Simulation summary

Calculations on Zr5Rh3H (P63/mcm) with a learned potential, at 300 K with vibrations, on a structure that the potential relaxed and DFT didn't yield a V(300 K) from an ML potential including phonons of 17.07 A^3/atom.
With DFT-r2SCAN, we obtain for cubic Fe2AlSi (Fm-3m, no. 225) (remark: the magnetic order is undecided) a magnetization M of 0.09 μB/atom.
Calculations on Mg4Ir7Sb6 (Im-3m) with a learned potential, quasi-harmonic to first order, on a structure that the potential relaxed and DFT didn't yield a thermal expansion coefficient along the c axis at 300 K from a machine-learned potential of 9.5 ppm/°C.
Calculations on orthorhombic NaCaBi (Pnma, no. 62) (element: Na) with PBEsol, harmonic yield a lowest non-acoustic phonon frequency at Γ using the PBEsol functional (negative values denote imaginary modes) of 52 cm^-1, a highest zone-centre vibrational frequency in PBEsol neglecting LO–TO splitting of 186 cm^-1, a minimum phonon wavenumber over wave vectors that double the unit cell (DFT-PBEsol, negative when imaginary) of 39 cm^-1, a most negative imaginary-mode wavenumber calculated with the PBEsol functional (0 if none) of 0 cm^-1, a maximum phonon frequency (PBEsol) of 213 cm^-1 and a mean vibrational frequency calculated with the PBEsol functional of 113 cm^-1.